{"formula": "cubic TaAu3Po4", "sg": "P-43m", "xc": "r2SCAN+rVV10", "average electron effective mass [m_0]": 0.21}
{"formula": "rhombohedral MgRh2RuO6", "sg": "R3", "xc": "DFT (r2SCAN)", "average electron effective mass [m_0]": 2.90}
{"formula": "C11H4O3S2", "sg": "P21", "xc": "r2SCAN+rVV10", "average electron effective mass [m_0]": 2.50}
{"formula": "rhombohedral Pb4GdSb3O13", "sg": "R3m", "xc": "DFT (r2SCAN)", "average electron effective mass [m_0]": 0.37}
{"formula": "tetragonal Al2Se2S", "sg": "I4_1md", "xc": "r2SCAN+rVV10", "average electron effective mass [m_0]": 0.41}
{"formula": "ScInO3", "sg": "Pnma", "xc": "DFT (r2SCAN)", "average electron effective mass [m_0]": 0.45}
{"formula": "monoclinic Tl2UI4Br2", "sg": "C2/m", "xc": "r2SCAN+U", "average electron effective mass [m_0]": 7.40}
{"formula": "triclinic C19H14O2S3", "sg": "P-1", "xc": "r2SCAN+rVV10", "average electron effective mass [m_0]": 8.60}
{"formula": "Ag2Zn3F8", "sg": "C2/m", "xc": "DFT (r2SCAN)", "average electron effective mass [m_0]": 0.50}
{"formula": "monoclinic KMnPaO5", "sg": "C2/c", "xc": "r2SCAN+U", "average electron effective mass [m_0]": 4.30}
{"formula": "trigonal CsFeCr2O8", "sg": "P-3", "xc": "r2SCAN+U", "average electron effective mass [m_0]": 3.00}
{"formula": "tetragonal ordered Sr0.5Ca0.5WO4", "sg": "I-4m2", "xc": "DFT (r2SCAN)", "average electron effective mass [m_0]": 1.20}
{"formula": "monoclinic CsNaCd3O4", "sg": "Cm", "xc": "DFT (r2SCAN)", "average electron effective mass [m_0]": 0.27}
{"formula": "monoclinic SrV(PO4)2", "sg": "C2/m", "xc": "r2SCAN+U", "average electron effective mass [m_0]": 7.10}
{"formula": "orthorhombic K3CrO4", "sg": "Fmm2", "xc": "r2SCAN+U", "average electron effective mass [m_0]": 12.00}
{"formula": "C11H12N4S2", "sg": "P-1", "xc": "r2SCAN+rVV10", "average electron effective mass [m_0]": 3.10}